First-principles data

NiAl [Pm-3m], free-standing 3.04 nm thick (110) film, 15 atomic layers, with 8.6 H atoms/nm² adsorbed in an ordered layer on the top face, 300 K, current along [001]; r²SCAN (remark: not checked against measurements); conductance per unit width in the ballistic limit (Fermi energy shifted by -0.2 eV): 33.7 G₀/nm; conductance per unit width in the ballistic limit (Fermi energy shifted by -0.1 eV): 33.9 G₀/nm; conductance per unit width in the ballistic limit (Fermi energy shifted by +0.1 eV): 31.6 G₀/nm; conductance per unit width in the ballistic limit (Fermi energy shifted by +0.2 eV): 28.8 G₀/nm
clean Si(001)-2×1, strained by −3.0% in its plane, neutral C atom on Si's site, 2.22 nm² cell; RPBE//r2SCAN+rVV10 (remark: r2SCAN+rVV10 missed its lab check); segregation energy from the ninth atomic layer to the top atomic layer (negative if favourable): -0.40 eV; segregation energy from the ninth atomic layer to the second atomic layer (negative if favourable): -0.18 eV; segregation energy from the ninth atomic layer to the third atomic layer (between the dimer rows) (negative if favourable): 0.26 eV; segregation energy from the ninth atomic layer to the fourth atomic layer (between the dimer rows) (negative if favourable): 0.22 eV; segregation energy from the ninth atomic layer to the fourth atomic layer (under a dimer row) (negative if favourable): -0.58 eV; segregation energy from the ninth atomic layer to the sixth atomic layer (negative if favourable): -0.07 eV
gaseous RhH2(acac)(cod), acac: acetylacetonate, cod: 1,5-cyclooctadiene; ωB97X-D3(BJ) (remark: a species has a lower, rearranged form); μ_tot: 2.41 D
amorphous In-Ga-Zn oxide (In:Ga:Zn = 2:1:1), Ga atom (neighbours O at 1.82, 1.85 and 1.92 Å; H at 1.61 Å; nearest metal Zn at 2.79 Å; 1.61 Å from the defect) at an O vacancy holding one H (charge +1; as H on metal; the missing O was bonded to 1 Ga and 2 Zn; nearest metals Ga at 1.9 Å, Zn at 2.0 Å, Zn at 2.8 Å, Zn at 3.0 Å and Zn at 3.3 Å); r²SCAN (remark: not checked against measurements; a learned potential made the glass; without the cell's charged background, about 0.2 eV higher per unit of positive charge; with the core hole its sign may differ); Ga 1s BE shift (initial state only) vs. mean Ga BE of the defect-free film: 0.74 eV; initial-state ΔBE(Ga 1s) vs. the same atom without the defect: 0.51 eV